| Crystal | Space group | System | Functional | Remark | Result |
|---|---|---|---|---|---|
| Al1 Ga4 Sb5 | Cm | ε_[0001] = +0.75%, uniaxial | GGA-PBEsol | doubtful: it relaxed to a cell whose proportions differ from the given one's by over 8% | strain energy per atom 0.429 meV atom⁻¹; uniaxial stress (tension positive) 0.703 GPa |
| F1 Mg6 N1 Si1 Sn1 | F-43m | ε_[111] = -0.8%, uniaxial | revTPSS | - | strain energy per atom 0.481 meV atom⁻¹; uniaxial stress (tension positive) -0.885 GPa |
| cubic perovskite lanthanum aluminum oxide | - | (001) in-plane biaxial strain of -2% | DFT-LDA | - | strain energy per atom 12.56 meV atom⁻¹; average of the two in-plane principal stresses (tension taken as positive) -9.592 GPa |
| Pt1 S4 Sn1 | P-4m2 | ε_[001] = +1%, uniaxial | GGA-PBEsol | - | strain energy per atom 0.333 meV atom⁻¹; uniaxial stress (tension positive) 0.537 GPa |
| Cu3 Ni4 Zn1 | I4/mmm | biaxially strained by -2.4% in the (100) plane, cell otherwise fixed | GGA-PBEsol | - | strain energy per atom 19.74 meV atom⁻¹; average of the two in-plane principal stresses (tension taken as positive) -12.68 GPa |
| anatase TiO2 | I41/amd | +0.75% shear strain between [001] and [110] | GGA-PBEsol | - | strain energy per atom 0.093 meV atom⁻¹; tangential stress 0.341 GPa |
| I5 Li1 Na4 | R-3m | (11-20) in-plane biaxial strain of -2% | SevenNet-l3i5 (machine-learned potential) | - | strain energy per atom 2.415 meV atom⁻¹; average of the two in-plane principal stresses (tension taken as positive) -0.592 GPa |
| spinel CuCr2Se4 | - | -2.25% [111] uniaxial strain, lateral dimensions fixed | PET-OMat-S (machine-learned potential) | - | strain energy per atom 3.532 meV atom⁻¹; uniaxial stress (tension positive) -2.630 GPa |
| Cs1 F6 Ir1 | R-3m | ε_[0001] = -0.75%, uniaxial | r²SCAN | doubtful | strain energy per atom 0.317 meV atom⁻¹ |
| 15R-zinc(II) sulfide | - | sheared by +1.5% between the [1-100] and [11-20] axes | MACE-MPA-0 (machine-learned potential) | - | strain energy per atom 0.424 meV atom⁻¹; tangential stress 0.445 GPa |
| VSe (vanadium monoselenide) | P6_3/mmc | (10-10) in-plane biaxial strain of +1.2% | r²SCAN | not the ground state; doubtful | strain energy per atom 2.347 meV atom⁻¹ |
| Cu2 O4 Sc1 Y1 | P-3m1 | (0001) in-plane biaxial strain of -1.2% | r²SCAN | - | strain energy per atom 2.998 meV atom⁻¹; average of the two in-plane principal stresses (tension taken as positive) -2.592 GPa |